DFT results

MgB2C2 (space group Pnnm), (001) face, 5.5 Å thick film
functional: DFT (r2SCAN)
E_vac − E_CBM: 3.73 eV

SnW3Se8 (space group P-3m1)
functional: r²SCAN+rVV10
theoretical E_gap: 0.00 eV

ordered In0.4Al0.6P (space group C2), substitutional Cd on the In site, 1 in every 6 substituted
functional: hybrid DFT (HSE06)
remark: doubtful: it includes the strain energy of another functional's geometry
energy of substitution: 1.69 eV

SrMgLaIn (space group F-43m)
functional: HSE03
density of electronic states g(E) within roughly 0.2 eV on either side of the Fermi level: 0.560 states/eV per atom
average band velocity magnitude at EF: 3.836 10⁵ m/s

HfZr2MoC4 (space group R3m), neutral Hf vacancy, 32-atom cell
functional: r²SCAN+SOC
density of electronic states g(E) within roughly 0.4 eV on either side of the Fermi level: 0.348 states/eV per atom

AgCu4Al2 (space group I4/mmm), (100) face, 6.0 Å thick film
functional: HISS
remark: doubtful: the cells may differ in a second way, such as a distortion that only some of them made, so their differences needn't come from the stated change
density of electronic states g(E) within roughly 0.2 eV on either side of the Fermi level: 0.258 states/eV per atom

Pb3Sc4O9 (space group R-3m)
functional: hybrid DFT (HSE06)
volume per atom: 14.0 Å^3/atom

Mg4CuGa (space group C2/c), (001) face, 9.5 Å thick film
functional: DFT (r2SCAN)
⟨dNN⟩: 2.635 angstrom
z_max − z_min of the slab's atomic positions: 8.645 angstrom
minimum interatomic distance: 2.451 angstrom

Ti2Se3 (space group R-3c), (10-11) face, 10.3 Å thick film
functional: hybrid DFT (HSE06)
theoretical E_gap: 0.39 eV

La3CuO6 (space group P2/m), (110) face, 6.3 Å thick film
functional: hybrid DFT (HSE06)
ionisation energy: 6.05 eV

HfTaC2 (space group P3m1), substitutional Zr on the Hf site (site 1 of 3), 1 in every 9 substituted
functional: DFT (r2SCAN)
density of electronic states g(E) within roughly 0.4 eV on either side of the Fermi level: 0.232 states/eV per atom

Na2CuCaYS4 (space group P-42m)
functional: DFT (r2SCAN)
ρ_calc: 2.682 g/cc
⟨dNN⟩: 2.558 angstrom
lattice constant a: 6.209 angstrom
lattice constant c: 5.891 angstrom
average distance from Na to its 4 nearest neighbors: 2.756 angstrom
average distance from Cu to its 4 nearest neighbors: 2.440 angstrom

Cd5Zn3Se6Te2 (space group R3m), substitutional Cu on the Zn site (site 1 of 3), 1 in every 9 substituted
functional: DFT-PBEsol
remark: doubtful: it relaxed to a cell whose proportions differ from the given one's by over 8%
total spin moment per cell: 0.361 μ_B
largest on-site spin moment: 0.053 μ_B

inverse Heusler Mn2CoGe (space group F-43m), Zn substituting for Co, 1 in 8
functional: PET-OMat-S (machine-learned potential)
energy of substitution: 1.52 eV

NaNbO3 (space group R3c), substitutional Hg on the Na site, 1 in every 8 substituted
functional: DFT (r2SCAN)
energy of substitution: 4.64 eV

PbSe2 (space group Pa-3), (110) face, 5.1 Å thick film
functional: DFT (r2SCAN)
surface energy γ: 0.25 J/m²

MoSi2-type Au2Al, substitutional Mn on the Al site, 1 in every 9 substituted
functional: AM05+SOC
density of electronic states g(E) within roughly 0.4 eV on either side of the Fermi level: 0.257 states/eV per atom
total spin moment per cell: 3.86 μ_B
largest on-site spin moment: 3.714 μ_B
maximum absolute m_orb over all atomic sites: 0.007 μ_B

ScPtAl (space group Pnma)
functional: SevenNet-l3i5 (machine-learned potential)
ΔEf: -1.18 eV atom⁻¹

GdNbO4 (space group I41/a), (101) surface, 14.2 Å film
functional: DFT-PBEsol
net spin moment: 1.17 Bohr magnetons per atom

InGa6Sb7 (space group P1)
functional: hybrid DFT (HSE06)
theoretical maximum gap around the Fermi energy: 0.715 eV
theoretical HOMO-LUMO gap: 0.715 eV

Co3Ag2Cu3 (space group Cm), neutral Co vacancy (next to 5 Ag, 2 Co and 5 Cu), 24-atom cell, from the pure elements
functional: DFT (r2SCAN)
E_form: 0.18 eV

Rh4Sn3As (space group Pm)
functional: DFT (r2SCAN)
density of electronic states g(E) within roughly 0.4 eV on either side of the Fermi level: 0.416 states/eV per atom

TiVMo2N4 (space group P3m1), (11-20) surface, 4.2 Å film
functional: r²SCAN+SOC
remark: doubtful: it includes the strain energy of another functional's geometry
surface energy γ: 2.61 J/m²

BeCd3S2Te2 (space group R3m), (11-20) surface, 8.4 Å film
functional: HSE12
remark: doubtful: it includes the strain energy of another functional's geometry
surface energy γ: 0.24 J/m²

CrB-type VB (space group Cmcm)
functional: SCAN+rVV10
density of electronic states g(E) within roughly 0.2 eV on either side of the Fermi level: 0.279 states/eV per atom
average band velocity magnitude at EF: 4.130 10⁵ m/s

L12 Fe3Pt (space group Pm-3m), (311) face, 6.6 Å thick film
functional: DFT-PBEsol
density of electronic states g(E) within roughly 0.2 eV on either side of the Fermi level: 1.126 states/eV per atom
spin polarization near the Fermi level: -62.77 %
largest on-site spin moment: 2.947 μ_B

Y4N2S2Se (space group C2/m), neutral Se-on-S antisite, 27-atom cell, from the pure elements
functional: SevenNet-l3i5 (machine-learned potential)
E_form: 0.35 eV

TiRuGe (space group Pnma), neutral antisite Ge on the Ti sublattice, supercell size: 24 atoms
functional: DFT (r2SCAN)
mean outward NN displacement Δr around the defect: -0.011 angstrom
maximum host-atom displacement: 0.266 angstrom

CaLaInGa (space group F-43m)
functional: MACE-MPA-0 (machine-learned potential)
VRH shear modulus G: 22.34 GPa
Young's modulus E in the Hill approximation: 57.01 GPa
stiffness matrix element C11: 61.96 GPa
stiffness matrix element C12: 32.64 GPa
stiffness matrix element C44: 29.63 GPa
isotropic Poisson ratio (VRH): 0.276

orthorhombic BaSiO3, (001) face, 12.4 Å thick film
functional: PBEsol+D3
ionisation energy: 4.61 eV

Ca2Pd3Ag (space group R-3m)
functional: DFT-PBEsol
density of electronic states g(E) within roughly 0.4 eV on either side of the Fermi level: 0.424 states/eV per atom

MnRuNiGa (space group F-43m)
functional: DFT-PBEsol
incompressibility: 210 GPa